Calculated properties

compound; space group; system; theory; remark; result
AgFeO2; -; (001) film, about 10 Å thick (on the ordered crystal's own axes), with Na for the outermost Ag; HISS; doubtful: the run may have ended in a false, metastable or unconverged electronic or spin state; net magnetic moment μ 0.50 μB per atom
AlGaIn6N8; Cm; neutral Vac_In (site 2 of 6), pure-element reservoirs, 32-atom supercell; DFT-r2SCAN; -; E_f 6.07 eV
InNiRbCl6; P312; neutral In_i, 27-atom simulation cell; DFT (LDA); -; "net spin magnetisation per cell 5 μB; maximum site-projected spin moment 1.281 μB"
HgSb2Se2Cl2; C2/m; -; DFT-PBEsol; doubtful; "mean clamped-ion dielectric constant 11.55; directionally averaged long-wavelength refractive index 3.398"
V2Hf2SiGe; Cmcm; -; DFT (LDA); doubtful: it includes the strain energy of another functional's geometry; E_f -0.70 eV atom⁻¹
delta′-niobium(III) nitride; -; B_N, 1 out of 18; optB88-vdW; -; DOS within ~0.4 eV of EF 0.276 states/eV per atom
Ga4P2AsSb; P-4m2; neutral As_Ga (next to 2 P and 2 Sb), pure-element reservoirs, 32-atom supercell; DFT-r2SCAN; -; E_f 2.11 eV
SnMgPAs; I212121; Ca_Mg, 1 out of 10; DFT-PBEsol; -; substitution energy -0.39 eV
ZnMgSr; -; film with its surfaces parallel to the (001) planes, ≈8-Å-thick layer with the outermost Sr substituted by Ba, indices in the ordered crystal's lattice basis; LDA+U; -; E_vac − EF 2.24 eV
Ta5Cu; C2/m; -; SevenNet-l3i5 (machine-learned potential); "doubtful: it relaxed to a cell whose proportions differ from the given one's by over 8%; without LO-TO splitting"; highest-frequency Γ mode without LO–TO splitting 170 cm^-1
NiCo2Fe; P4mm; -; DFT-r2SCAN; -; "DOS within ~0.2 eV of EF 0.655 states/eV per atom; avg. Fermi velocity vF 4.217 10⁵ m/s; spin polarization near the Fermi level -62.84 %; maximum site-projected spin moment 2.830 μB"
Cu2La2Mg; P4/mbm; (101) surface plane, 7.0 Å thick film; vdW-DF-C09; -; calculated bandgap energy 0.00 eV